Calculated properties

At the r2SCAN+rVV10 level, a top Ga atom (originally bonded to 5 F) carrying 3 HCOO (the surface has 3 F fewer) on fivefold-coordinated site on GaF₃(011̄2) (2.01 nm² cell) (remark: a state may be metastable) shows an atoms-in-molecules (AIM) Bader charge of Ga of 2.18 e, a total ligand charge by Bader partitioning of -1.92 e, an outward movement of the Ga atom of 0.25 Å, a length of the shortest bond between Ga and a surface atom of 1.88 Å and a CN of Ga to the surface (remaining bonds, excluding ligands) of 3. According to r2SCAN+rVV10, a substitutional Ga impurity at the Ge site in cristobalite-like GeSe₂ (I4̄2d, No. 122) has a gallium Bader net charge at a total defect charge of +1 of 1.03 e and a gallium Bader net charge at a total defect charge of -1 of 1.06 e. According to r2SCAN+rVV10, the reaction Ga (adatom) + Al (top layer) → Ga (top layer) + Al (adatom) (incorporation of an adatom) on clean AlAs(110) (1.36 nm² cell) has a Bader charge of the Ga atom (in the top layer) of 0.37 e. According to r2SCAN+rVV10, a substitutional Ga impurity at the Ge site in rhombohedral GeTe has a gallium Bader net charge at a total defect charge of -1 of 0.38 e. According to r2SCAN+rVV10, a top Ga atom (originally bonded to 3 O) carrying 1 tfac (the surface has 1 H on its O atoms; tfac = trifluoroacetylacetonate) on adsorbate-free β-Ga₂O₃(010) (1.37 nm² cell) (remark: the surface is metastable, as it has a lower form) has an atoms-in-molecules (AIM) Bader charge of Ga of 2.00 e, a total ligand charge by Bader partitioning of -0.67 e, an outward movement of the Ga atom of 0.42 Å, a length of the shortest bond between Ga and a surface atom of 1.82 Å and a CN of Ga to the surface (remaining bonds, excluding ligands) of 3. At the r2SCAN level, Ga on Al's site in InAl7N8 (Cm) (an ordered alloy, on the 2a site with 4 N neighbours at a mean 1.91 Å) shows a gallium Bader net charge at a total defect charge of 0 of 1.63 e.